Computed values

When a neutral Tl-on-In antisite in tetragonal TlInSe2 (I4/mcm) (32-atom cell, from the pure elements) is calculated with DFT-PBE (remark: doubtful: it includes the strain energy of another functional's geometry), the formation energy is 1.04 eV.
We ran PET-OMat-S (machine-learned potential) on a neutral V_Mg center in byströmite (MgSb2O6) (36-atom simulation cell, with respect to the elemental phases) and found that its formation energy is 9.67 eV.
We ran SevenNet-l3i5 (machine-learned potential) on a neutral Al_Ta center in ordered Ta0.5Nb0.5Al3 (No. 123) (32-atom simulation cell, with respect to the elemental phases) and found that its formation energy is 1.77 eV.
We ran DFT-PBE on a neutral Ga vacancy in In2GaAlN4 (Pm) (32-atom cell, from the pure elements) and found that its formation energy is 7.11 eV.
We ran DFT (LDA) on a neutral Sc_i center in AlScMgO4 (No. 160) (biaxially strained by +0.5% in the (0001) plane (ordered-cell indices), supercell of 28 atoms, chemical potentials of the pure elements) (remark: doubtful: it includes the strain energy of another functional's geometry) and found that its formation energy is 3.83 eV.
When a neutral V_Al center (site 3 of 6) in Al3As2Sb (No. 156) (36-atom simulation cell, with respect to the elemental phases) is calculated with DFT-PBE, the formation energy is 3.24 eV.
We ran DFT-PBE on a neutral Pd_S center in Pd4S (No. 114) (Pd-rich limit, 40-atom supercell) (remark: doubtful: it includes the strain energy of another functional's geometry) and found that its formation energy is 2.34 eV.
We ran DFT-PBE on a neutral Cu_i center in NbScPb2O6 (No. 38) (30-atom simulation cell, with respect to the elemental phases) (remark: doubtful: it includes the strain energy of another functional's geometry) and found that its formation energy is 3.33 eV.
When a neutral Ge interstitial in Si3CGe2 (Cm) (36-atom cell, from the pure elements) is calculated with PET-OMat-S (machine-learned potential), the formation energy is 2.58 eV.
Measurements on Sb (rhombohedral, R-3m) find a vacancy formation energy of 1.4 eV. When a neutral Sb vacancy in rhombohedral Sb (R-3m) (32-atom cell, from the pure elements) is calculated with PET-OMat-S (machine-learned potential), the formation energy is 1.38 eV.
When a neutral N vacancy (site 6 of 8) in GeSi5N8 (Pm) (28-atom cell, from the pure elements) is calculated with PET-OMat-S (machine-learned potential), the formation energy is 4.99 eV.
We ran SevenNet-0 (machine-learned potential) on a neutral O vacancy (site 2 of 4) in Ba3TaTi2O9 (P4/mmm) (30-atom cell, from the pure elements) and found that its formation energy is 5.54 eV.
We ran DFT-r2SCAN on a neutral Mg-on-Cd antisite in Ca2MgCdN2I2 (Cmm2) (32-atom cell, from the pure elements) (remark: doubtful: it includes the strain energy of another functional's geometry) and found that its formation energy is -1.40 eV.
When a neutral Cd_Te center in ordered Cd0.75Zn0.25S0.5Te0.5 (No. 35) (32-atom simulation cell, with respect to the elemental phases) is calculated with PET-OMat-S (machine-learned potential), the formation energy is 1.97 eV.
We ran PW91 on a neutral V_Sb center in ordered Ga0.5Al0.5As0.5Sb0.5 (No. 160) (28-atom simulation cell, with respect to the elemental phases) (remark: doubtful: it includes the strain energy of another functional's geometry) and found that its formation energy is 2.03 eV.
When a neutral V_P center (site 1 of 2) in ordered AlP0.75As0.25 (No. 38) (32-atom simulation cell, with respect to the elemental phases) is calculated with DFT-PBEsol (remark: doubtful: it includes the strain energy of another functional's geometry), the formation energy is 4.08 eV.